HSE06 predicts that Nb4Ni3 (space group P6/mmm, no. 191) has a bulk modulus K of 210 GPa. revTPSS gives Hf4CuAl (space group P4/mmm, no. 123) (in the Ti4CuAl lattice) a N(E) within ~0.2 eV of EF of 0.680 states/eV per atom. r2SCAN predicts that Ti2Ag5 (space group R-3m, no. 166) has a mean atomic volume of 17.3 A^3/atom. PBEsol gives Re2Co2Pd2GaAl (space group P-4m2) an E_form of 0.02 eV atom⁻¹. MACE-MPA-0 (machine-learned potential) gives ordered Mg0.25Zn0.75Pd (space group P4/mmm, no. 123) an E_form of -0.61 eV atom⁻¹. MS-B86bl predicts that Ta3As4 (space group I4/mmm, no. 139) has a N(E) within ~0.2 eV of EF of 0.355 states/eV per atom. HSE06 predicts that CaPt2GaSn (space group P4/nmm, no. 129) has a computed bandgap of 0.00 eV. MACE-MPA-0 (machine-learned potential) predicts that Fe6CAs2 (space group P-31m, no. 162) (under an applied pressure of 10 GPa) has a mean atomic volume of 11.4 A^3/atom. r2SCAN predicts that Ba3MoSe6 (space group C2/m, no. 12) (remark: doubtful: it includes the strain energy of another functional's geometry) has an E_form of -1.35 eV atom⁻¹. r2SCAN predicts that TiTe3 (titanium tritelluride) (space group P4/mmm, no. 123) has a mean atomic volume of 28.9 A^3/atom. PET-OMat-S (machine-learned potential) gives Ca2In3Cu2 (space group C2/m, no. 12) a mean atomic volume of 23.0 A^3/atom. r2SCAN+D3(BJ) predicts that C6H4S4 (space group P2_1/c, no. 14) (remark: without LO-TO splitting) has a highest-frequency Γ mode without LO–TO splitting of 3225 cm-1. GW (G₀W₀@HSE06) gives Ti3Br2Cl4 (space group P3m1, no. 156) (in the Zr3Br2Cl4 lattice) a computed minimum direct band gap of 0.968 eV. r2SCAN gives NiAl2Se4 (space group C2/m, no. 12) (remark: not the ground state; doubtful) a N(E) within ~0.2 eV of EF of 0.472 states/eV per atom. HSE06 predicts that CrPt2Cd (space group P4/mmm, no. 123) (uniaxial [110] strain of +2.4%) has a computed bandgap of 0.00 eV. rVV10 gives Cr2MoSe4Te2 (space group P3m1, no. 156) (remark: not the ground state; doubtful) a mean atomic volume of 22.4 A^3/atom. GAM gives Ru8Ga (space group I4/mmm) a mean atomic volume of 13.9 A^3/atom. PBEsol gives RuPd4PtSi3 (space group Amm2, no. 38) a mean atomic volume of 14.0 A^3/atom. HSE06+D3(BJ) predicts that TeO2 (space group P42/mbc) has a computed bandgap of 4.79 eV. In the lab, TeO2 (α, P41212) shows an optical gap of 3.75 eV. PBEsol gives ScPt2Si2 (space group I4/mmm) a mean atomic volume of 15.9 A^3/atom. PET-MAD-S 1.6+D3(BJ) (machine-learned potential) gives beta-indium monoselenide (input structure in space group P63/mmc) a Voigt–Reuss–Hill shear modulus of 14.93 GPa, an E_VRH of 38.18 GPa, an elastic stiffness c11 of 68.04 GPa, an elastic stiffness c12 of 22.73 GPa, an elastic stiffness c13 of 11.96 GPa and an elastic stiffness c33 of 40.56 GPa. PBEsol+D3 predicts that SnBiSe3 (space group R-3, no. 148) ((0001)-plane biaxial strain: -1.6%) has a computed bandgap of 0.15 eV. r2SCAN gives Ni2AgCu6Sn3 (space group Imm2, no. 44) a mean atomic volume of 14.2 A^3/atom. optB88-vdW gives Ti2PdNiSi4 (space group Pm, no. 6) (in the Hf2PdNiSi4 lattice) a N(E) within ~0.2 eV of EF of 0.642 states/eV per atom.